1. Ta6InSn (Pm-3): r2SCAN+rVV10 (remark: doubtful: it includes the strain energy of another functional's geometry) Ta₃Sn–Ta₃In mixing energy (Pm3̄n endmembers as reference) 3.998 meV atom⁻¹
2. phosphonium bromide (PH₄Br) (P4/nmm), neutral H vacancy, cell size N_atoms = 48: HSE06+D3(BJ) calculated widest gap in the density of states around EF 3.060 eV, calculated HOMO-LUMO energy gap ΔEHL 1.839 eV, total magnetization of the cell 1 μB, maximum local spin moment 0.319 μB
3. AgZn2 (P63/mmc): HSE06 calculated energy gap 0.0 eV
4. KNa₂YCl₆ (R3): HSE06 calculated energy gap 6.8 eV
5. Pd₄Au₅ (Immm), (0 0 1) face, t_film = 11.9 Å: PBEsol work function φ 5.3 eV
6. TaMo₃W₂Al₂ (I4mm): MACE-MPA-0 (machine-learned potential) polycrystalline shear wave velocity 2.489 km s⁻¹, θD from elastic constants 331.8 K
7. Pd₃Al (I4/mcm), neutral Al vacancy, 32-atom simulation cell, Al-rich chemical potentials: r²SCAN energy of formation 3.7 eV
8. Cu₂HgSiS₃Te (Cm), Si-site Ge, substituted fraction x = 1/4: HSE06 calculated widest gap in the density of states around EF 1.168 eV, calculated HOMO-LUMO energy gap ΔEHL 1.168 eV
9. Cs4HgP2 (R-3m), (11-20) surface, 15.3 Å film: PBEsol ionisation energy 2.3 eV
10. SrSnF₆ (Fm3̄m): PBEsol volume 21 Å³/atom
11. Sr2Rh4AgSb3 (P-4m2), Pd substituting for Rh (site 1 of 3), 1 in 16: optB88-vdW electronic density of states near the Fermi level (within about 0.4 eV) 0.686 states/eV per atom
12. MgIn₂Po₄ (I4̄2m): HSE06 volume 38 Å³/atom
13. Sc5Pt4Sn (P4/mmm), Hf substituting for Sc (site 3 of 3), 1 in 20: PET-OMAD-S (machine-learned potential) substitutional energy 0.7 eV
14. Hf₂TiSi₂ (C2/m): HSE06 ΔHf -0.7 eV per atom
15. SrRh₂Ga₂ (I4/mmm), (1 0 0) face, t_film = 4.3 Å: HSE06 (remark: doubtful: it includes the strain energy of another functional's geometry) surface energy γ 1.3 J m⁻²
16. H2CuFe2As2O10 (P-1), neutral Cu interstitial, 34-atom cell: vdW-DF-cx (remark: not the ground state; doubtful: the moment doesn't fit the electron count, so bands are partly filled on this k-mesh) total magnetization of the cell 17.61 μB, maximum local spin moment 3.948 μB
17. FeIn3 (P42/mnm): r²SCAN ΔHf 0.1 eV per atom
18. YNbSi (P4/nmm): r²SCAN electronic density of states near the Fermi level (within about 0.4 eV) 0.756 states/eV per atom
19. Ni4SnSiO8 (F-43m): r2SCAN0 maximum local spin moment 1.751 μB
20. MgPt₆Bi (P4/mmm), neutral Mg vacancy, cell size N_atoms = 32: PBEsol electronic density of states near the Fermi level (within about 0.4 eV) 0.585 states/eV per atom
21. Ge7Si9 (Cm), neutral Si vacancy (site 7 of 9), 48-atom cell, Ge-rich: vdW-DF2 (remark: doubtful: it includes the strain energy of another functional's geometry) energy of formation 2.8 eV
22. Ba₂LaRuO₆ (R3̄), O-site F, substituted fraction x = 1/18: r²SCAN (remark: not the ground state) total magnetization of the cell 8 μB, maximum local spin moment 1.728 μB
23. LaCuPdSb2 (Cmme), In substituting for Sb (4-fold site), 1 in 12: HSE06 substitutional energy 0.1 eV
24. Ti₅Ru₄Pd (P4/mmm), neutral Pd vacancy, relative to the pure elements, supercell of 40 atoms: PBEsol energy of formation 1.8 eV
25. Mg₄Pd₂Sn₅ (P2/m), neutral Mg vacancy (next to 4 Pd), relative to the pure elements, supercell of 33 atoms: MS1 (remark: doubtful: it includes the strain energy of another functional's geometry) energy of formation 1.7 eV
26. Zr₃Ti₂Ag (P4/mmm), (1 0 1) face, t_film = 11.9 Å: vdW-DF2 (remark: doubtful: it includes the strain energy of another functional's geometry) surface energy γ 1.3 J m⁻²
27. LaYRuCu (F4̄3m), (1 1 0) face, t_film = 9.8 Å: WC work function φ 2.3 eV
28. YCuF₆ (R3̄), neutral F vacancy, relative to the pure elements, supercell of 32 atoms: r²SCAN energy of formation 2.4 eV
29. Ti2Pt2S3Se5 (Pm): BEEF-vdW electronic density of states near the Fermi level (within about 0.4 eV) 0.265 states/eV per atom
30. Ca₂Zn₃InGa₄ (P4̄m2), neutral Ga-on-Zn antisite defect (8-fold site), cell size N_atoms = 30: PBEsol (remark: doubtful: it relaxed to a cell whose proportions differ from the given one's by over 8%) electronic density of states near the Fermi level (within about 0.4 eV) 0.287 states/eV per atom
31. CoO8Cl2 (R-3): PBEsol+DMFT largest persistent d-electron local moment in the paramagnet 2.863 μB, largest instantaneous d-electron local moment 2.889 μB
32. NbRhSi (Pnma), neutral Nb-on-Rh antisite defect, cell size N_atoms = 24: r²SCAN mean radial displacement of the defect's first coordination shell (positive outward) 0.124 angstrom, maximum host-atom displacement 0.156 angstrom